First-principles data

B6PAs3Sb2 (space group P3m1) | PET-OMat-S (machine-learned potential) (remark: without LO-TO splitting) | top zone-centre optical mode 729 cm⁻¹